NbN in I41md, (101) surface, ending in N over Nb, from the bulk band edges / r2SCAN meta-GGA / ionization potential (IP): 4.62 eV
Cr(SO4)F in C2/c, (10-1) surface, ending in O over CrSO2F, from the bulk band edges / r²SCAN+U / ionization potential (IP): 8.20 eV
(100) TbLiO$_2$ surface in No. 62, O-terminated, with Tb beneath, from the bulk band edges / HSE06 hybrid DFT (remark: 4f levels left out) / ionization potential (IP): 7.51 eV
(001) Bi$_3$SbSe$_3$ surface in No. 11, BiSe$_2$-terminated, with 2 Bi beneath, from the bulk band edges / r²SCAN+rVV10 / ionization potential (IP): 5.08 eV
(10$\bar{1}$2) GeAs$_4$Se$_7$ surface in No. 164, Se-terminated, with AsSe beneath, from the bulk band edges / HSE06 hybrid DFT / ionization potential (IP): 5.10 eV
($\bar{1}$22) AlKH$_4$P$_4$O$_{14}$ surface in No. 2, terminated by H (out of HPO), with HO$_2$ (out of HPO$_6$), HPO, PO$_4$ (out of HPO$_6$), KAl, HPO$_6$, PO (out of HPO) and HPO beneath, from the bulk band edges / HSE06 hybrid DFT / ionization potential (IP): 8.00 eV
(001) CoSr$_2$N$_2$ surface in No. 139, Sr-terminated, with N beneath, from the bulk band edges / r2SCAN meta-GGA / ionization potential (IP): 2.27 eV
(010) LaP$_7$ surface in No. 14, P-terminated, with P, P and La beneath, from the bulk band edges / HSE06 hybrid DFT / ionization potential (IP): 5.19 eV
(11$\bar{2}$) Al$_2$GaCu$_3$Se$_6$ surface in No. 5, terminated by 3 Se, with 3 Al, 3 Se and Ga$_2$Al beneath, from the bulk band edges / HSE06 hybrid DFT / ionization potential (IP): 5.91 eV
(101) CdCu$_2$GeTe$_4$ surface in No. 121, terminated by half a plane of Cd, with Te beneath, from the bulk band edges / HSE06 hybrid DFT / ionization potential (IP): 5.12 eV
(1$\bar{1}$0) Ag$_2$AsPSe$_4$ surface in No. 1, Ag-terminated, with Se beneath, from the bulk band edges / HSE06 hybrid DFT / ionization potential (IP): 5.95 eV
(101) AlInCu$_2$Te$_4$ surface in No. 82, Cu-terminated, with Te beneath, from the bulk band edges / r²SCAN+rVV10 / ionization potential (IP): 4.90 eV
(11$\bar{2}$0) Sr$_3$Ba$_3$As$_2$P$_4$ surface in No. 189, terminated by half a plane of Sr, with 2 Sr beneath, from the bulk band edges / HSE06 hybrid DFT / ionization potential (IP): 2.55 eV
Sr2MgMoO6 in I4/m, (001) surface, ending in Sr2O2 over MgMoO4, from the bulk band edges / r2SCAN meta-GGA / ionization potential (IP): 4.69 eV
(110) ZnBa$_2$TeO$_6$ surface in No. 225, terminated by 2 O, with Ba$_2$ZnTeO$_2$ beneath, from the bulk band edges / HSE06 hybrid DFT / ionization potential (IP): 7.35 eV
(20$\bar{1}$) RbSb$_2$ surface in No. 12, Sb-terminated, with Sb and Rb beneath, from the bulk band edges / r²SCAN+rVV10 / ionization potential (IP): 4.58 eV